DFT results

Within PBE+D3(BJ), Cd₂MgCaCl₈ [P2/m, monoclinic] (+3.38% shear strain between [010] and [100]) is found to have a strain-induced change in total energy of 1.482 meV per atom and a shearing stress of 0.563 GPa.
Ru₃WO₈ [C2/m, monoclinic] (-4.5% biaxial strain in the (010) plane, other dimensions held) was studied in PET-OMAD-S (machine-learned potential) (remark: doubtful: the cells may differ in a second way, such as a distortion that only some of them made, so their differences needn't come from the stated change), where its strain-induced change in total energy equals 74.22 meV per atom and its average of the two in-plane principal stresses (tension taken as positive) equals -24.95 GPa.
Within PET-OMat-S (machine-learned potential), GeSi₂O₆ [C222, orthorhombic] (+2% biaxial strain in the (100) plane, other dimensions held) is found to have a strain-induced change in total energy of 9.282 meV per atom and an average of the two in-plane principal stresses (tension taken as positive) of 4.850 GPa.
Within PBE+D3(BJ), ordered AlSe₀.₅S₀.₅ [P6̄m2, hexagonal] (+0.8% biaxial strain in the (0001) plane) is found to have a strain-induced change in total energy of 0.942 meV per atom and an average of the two in-plane principal stresses (tension taken as positive) of 0.968 GPa.
MgTiGeO5 [Amm2] (+4.5% biaxial strain in the (100) plane) was studied in rigid-ion Morse (force field), where its strain-induced change in total energy equals 45.70 meV per atom and its average of the two in-plane principal stresses (tension taken as positive) equals 13.26 GPa.
Within DFT (PBE), NiCo₃Si₄ [R3, rhombohedral] (-3% biaxial strain in the (0001) plane) (remark: doubtful) is found to have a strain-induced change in total energy of 26.40 meV per atom.
LiInBr2I2 [P2/m] (-1% biaxial strain in the (100) plane) was studied in PBE+D3(BJ), where its strain-induced change in total energy equals 1.087 meV per atom and its average of the two in-plane principal stresses (tension taken as positive) equals -0.505 GPa.
MnP-type NiSi [Pnma] (+0.8% biaxial strain in the (001) plane) was studied in MACE-MPA-0 (machine-learned potential), where its strain-induced change in total energy equals 1.191 meV per atom and its average of the two in-plane principal stresses (tension taken as positive) equals 1.948 GPa.
Within MACE-MPA-0 (machine-learned potential), Hf2AuAl3 [R-3m] (+2.4% biaxial strain in the (11-20) plane) is found to have a strain-induced change in total energy of 17.79 meV per atom and an average of the two in-plane principal stresses (tension taken as positive) of 6.463 GPa.
4H-germanium (+2% biaxial strain in the (0001) plane, other dimensions held) was studied in Tersoff (force field), where its strain-induced change in total energy equals 10.54 meV per atom and its average of the two in-plane principal stresses (tension taken as positive) equals 3.567 GPa.
Within PET-OMat-S (machine-learned potential), NbTaC [P3̄m1, trigonal] (+1.5% biaxial strain in the (11-20) plane, other dimensions held) is found to have a strain-induced change in total energy of 10.45 meV per atom and an average of the two in-plane principal stresses (tension taken as positive) of 7.514 GPa.
SnTiBa₂O₆ [P4/mmm, tetragonal] (+1.6% biaxial strain in the (100) plane) was studied in DFT (PBEsol), where its strain-induced change in total energy equals 6.337 meV per atom and its average of the two in-plane principal stresses (tension taken as positive) equals 4.827 GPa.
A nanosheet of Sb₂Te₃ (antimony telluride) (-1.6% uniaxial strain along a shortest lattice vector) was studied in PET-OMat-S (machine-learned potential), where its strain-induced change in total energy equals 1.113 meV per atom and its in-plane uniaxial stress (+ tensile, − compressive) equals -0.713 N/m.
Within CHGNet 0.3.0 (machine-learned potential), Pb2HfNbO6 [P4/mmm] (+2.25% biaxial strain in the (100) plane) is found to have a strain-induced change in total energy of 11.28 meV per atom and an average of the two in-plane principal stresses (tension taken as positive) of 5.631 GPa.
Bi₆TeSe₅ [P3m1, trigonal] (+1% biaxial strain in the (0001) plane) was studied in GFN1-xTB (tight binding), where its strain-induced change in total energy equals 1.147 meV per atom and its average of the two in-plane principal stresses (tension taken as positive) equals 0.668 GPa.
Within PET-OMAD-S (machine-learned potential), In₃Co [P4₂/mnm, tetragonal] (+1.5% biaxial strain in the (001) plane, other dimensions held) is found to have a strain-induced change in total energy of 5.290 meV per atom and an average of the two in-plane principal stresses (tension taken as positive) of 2.717 GPa.